Calculated properties

Ta(CH₃)₃Cl₂ + Ga(CH₃)₃ → Ta(CH₃)₄Cl + Ga(CH₃)₂Cl (gas-phase ligand exchange) | ωB97X-D3(BJ) | length of the reacting Ta–Cl bond in the first reactant: 2.33 angstrom | first-reactant Mayer bond order for the Ta–Cl bond that undergoes reaction: 1.11 | net charge on the Ta atom in reactant 1 by Hirshfeld partitioning: 0.68 e | reacting Ga-C bond distance in reactant 2: 1.97 angstrom | MBO of the reacting Ga–C bond in reactant 2: 1.03 | Hirshfeld (stockholder) charge of gallium in the second reactant: 0.52 e
interstitial copper near the interface between amorphous SiO₂ and the underlying amorphous InGaZnO₄, 0.2 Å into the amorphous InGaZnO4 from interface 2, bonded to 4 O at charge +3, bonded to 2 O at charge +1, Fermi level at the VBM of amorphous InGaZnO4, against fcc Cu | HISS (remark: one site in one model; not converged with the cell's size; a hybrid's energy for a metal is a doubtful reference; not checked against measurements) | defect formation energy E_f for q = +3: -5.13 eV | defect formation energy E_f for q = +2: -5.30 eV